Simulation summary

We ran LDA on the (110) surface of α-CsCl (Pm-3m) (5.8 Å film) and found that its theoretical band gap is 4.28 eV. Experiment gives bulk CsCl (CsCl type, Pm-3m) a band gap of 8.3 eV (mostly low-temperature values).

When the (110) surface of chalcopyrite CdGeAs2 (I-42d) (6.3 Å film) is calculated with HSE06+D3(BJ), the theoretical band gap is 1.05 eV. When bulk CdGeAs2 (I-42d) is measured, the band gap is 0.53 eV.

When InGa$_2$Al$_3$PN$_5$ (Cm) is calculated with PBEsol, the theoretical band gap is 0.00 eV.

We ran PBE on Fe$_2$SeTe(11$\bar{2}$0) (P$\bar{6}$m2) (5.8-Å-thick slab) and found that its theoretical band gap is 0.00 eV.

When Sr$_2$HfGeO$_6$ (Fm$\bar{3}$m) is calculated with PBEsol, the theoretical band gap is 4.56 eV.

When Cd$_3$S$_2$Se(11$\bar{2}$0) (P3m1) (6.4-Å-thick slab) is calculated with revPBE, the theoretical band gap is 1.80 eV.

We ran PBE0@PBE on lanthanum tantalate(010) (P2/c) (17.0-Å-thick slab) and found that its theoretical band gap is 6.71 eV.

When KPtS$_6$I(11$\bar{2}$0) (P312) (9.2-Å-thick slab) is calculated with LDA, the theoretical band gap is 0.00 eV.